First-principles data

With HSE06 hybrid DFT, we obtain for ordered In0.25Ga0.75As0.75Sb0.25 (P3m1, #156) a theoretical HOMO-LUMO energy gap ΔEHL of 0.170 eV.